Simulation summary

1. NaBe2Ge2 (space group P4/nmm): DFT (PBE) formation energy from the elements 0.07 eV per atom
2. CoPtCu2 (space group Cmmm), on the lattice of CoNiCu2: LDA (VWN) N(E) within ~0.2 eV of E_F 1.044 states/eV per atom, mean carrier speed at the Fermi energy 2.957 10⁵ m/s, spin polarisation near the Fermi level -61.30 %, largest single-site spin moment (m_max) 1.544 Bohr magnetons
3. CuNdO2 (space group I4_1/amd), on the lattice of NaNdO2: hybrid DFT (HSE06) net magnetic moment μ 0.75 μB per atom
4. Cd7S3Se2Te2 (space group Imm2), +0.5% biaxial strain in the (010) plane: DFT (PBE) orientationally averaged effective hole mass (harmonic average) 0.155 m0, strain energy 0.204 meV/atom, average in-plane stress (σ_xx + σ_yy)/2 (tensile > 0) 0.357 GPa
5. HfZrSn2Te8, sheet, -1.5% biaxial strain in its plane: DFT (LDA) work function 5.25 eV
6. InGaPAs (space group Cm): AM05 calculated minimum direct band gap 0.349 eV
7. Ta2Nb3TiC6 (space group Pm), -3.6% uniaxial strain along [010], other dimensions held: DFT (r2SCAN) N(E) within ~0.4 eV of E_F 0.315 states/eV per atom, strain energy 29.81 meV/atom, uniaxial stress (tension positive) -24.45 GPa
8. ordered Ge0.1Si0.9 (space group R3m), +1.5% biaxial strain in the (0001) plane: DFT (LDA) calculated energy gap 0.33 eV
9. GaSe (space group Fm-3m): PBE+D4 N(E) within ~0.2 eV of E_F 0.400 states/eV per atom, mean carrier speed at the Fermi energy 10.10 10⁵ m/s, total-energy difference E − E_R3m 138.8 meV/atom
10. ordered MgTe0.25Se0.75 (space group P-43m): DFT (r2SCAN) D_calc 3.431 g/cc, average distance from each atom to its closest neighbor 2.611 Å, cell length a 6.068 Å, mean Mg-site bond distance (CN = 4) 2.629 Å
11. YO (space group F-43m), -2% biaxial strain in the (110) plane: CHGNet 0.3.0 (machine-learned potential) volume per atom 17.9 A^3/atom
12. AuBiS2 (space group P3m1): PET-OMat-S (machine-learned potential) minimum optical phonon frequency ω_min at the Γ point (imaginary modes negative) 21.50 cm-1
13. purple gold (AuAl2), -0.8% uniaxial strain along [001]: EAM (force field) minimum optical phonon frequency ω_min at the Γ point (imaginary modes negative) 163.7 cm-1
14. Mo3ReS8 (space group Pmm2): DFT (PBE) N(E) within ~0.4 eV of E_F 0.241 states/eV per atom
15. Nb2V2CN3 (space group Imm2), -1.5% uniaxial strain along [001]: DFT (PBEsol) volume per atom 9.6 A^3/atom
16. Ga2AlAsSb2 (space group Imm2): DFT (PBE) volume per atom 27.8 A^3/atom